DFT results

Mg₂Sb₂O₇ [P1̄] by HSE06 => theoretical electronic band gap 3.57 eV
C8H12N4 [P-1], +2.4% uniaxial strain along [001], other dimensions held by HSE06+D3 => theoretical electronic band gap 4.84 eV
CsTlIn₂ICl₃ [Pm], keeping the RbTlIn₂ICl₃ lattice by HSE12 => theoretical electronic band gap 2.98 eV
CrAu3 [Pm-3m] by PBEsol+DMFT => theoretical electronic band gap 0.00 eV
In₅AlB₂N₈ [P3m1], at 3 gigapascals by AM05 => theoretical electronic band gap 0.00 eV
Sr2Zn3Al5 [P-4m2] by HSEsol => theoretical electronic band gap 0.00 eV
CdMnSi [P4/nmm] by HSE06 (remark: not the ground state) => theoretical electronic band gap 0.00 eV
ZrI₂ [P3̄m1] by HSE06+D3(BJ) => theoretical electronic band gap 0.00 eV [measured: ZrI2 (α (β-MoTe2 type), P21/m): band gap = 0.1 eV (approximate, electrical)]